Calculated properties

## Si(111) terminated with one F per outermost Si atom, etch step (*Si)SiF3 → *SiF + SiF2(g) (SiF2 leaving; once the site has reacted with 2 F2), 1.15 nm² cell
r2SCAN+rVV10 results
remark: an adsorbed atom starts beneath the surface
ZPVE correction to the reaction energy to the isolated products: -0.08 eV

## clean Ti(0001), etch step ClF3(g) → Cl (on 3 Ti) + 3 F (each on 3 Ti) (ClF3 breaking its Cl-F bond), 1.19 nm² cell
r2SCAN+rVV10 results
remark: r2SCAN+rVV10's magnetism here may be an artefact
change in zero-point energy from the separated reactants to the product: 0.01 eV

## 2×1-reconstructed clean Si(001), reaction SiH3Cl(g) → SiH2Cl* + H* (dissociative adsorption; SiH2Cl goes to the Ge atom and H to the Si atom) at neighbouring atoms of two dimers in one row (bare Si and bare Ge), 2.36 nm² cell
r2SCAN+rVV10 results
remark: a state with two lone dangling bonds may have a lower, spin-polarized form
zero-point correction to ΔE_rxn, from the separated reactants to the product: 0.04 eV

## hydroxylated (0001) surface of α-Al2O3 with a bridging OH density of 15.3 nm⁻², reaction O-AlMe2* + O3 → O-AlMe(CH2-OOOH)* (oxidant's insertion; following O-H* + AlMe3 → O-AlMe2* + CH4; the grafted Al is bonded to one O and one OH of the surface), 1.37 nm² cell
r2SCAN+rVV10 results
remark: other bonds change too
zero-point correction to ΔE_rxn, from the separated reactants to the product: 0.16 eV

## clean Ru(0001), reaction SiHMe3 → SiMe3* + H* (dissociative adsorption), 1.01 nm² cell
r2SCAN+rVV10 results
zero-point correction to ΔE_rxn, from the separated reactants to the product: -0.07 eV

## (111) surface of rhodium carrying 4.0 F per nm² on the terrace, etch step *RhF2 + *F → RhF3(g) (the Rh is an adatom, and takes F from the terrace), 0.99 nm² cell
r2SCAN+rVV10 results
remark: its electronic state is in doubt; r2SCAN+rVV10's magnetism here may be an artefact; the open-shell product is less sure
ZPVE correction to the reaction energy to the isolated products: -0.02 eV

## bare β-Si3N4(10-10), etch step *NH + HBr(g) → Br (on 1 Si) + *NH-H (HBr splitting its H-Br bond; once the site has reacted with 1 HBr), 1.32 nm² cell
r2SCAN+rVV10 results
remark: other bonds change too
zero-point vibrational energy (ZPVE) contribution to the reaction energy from isolated reactants to product: 0.16 eV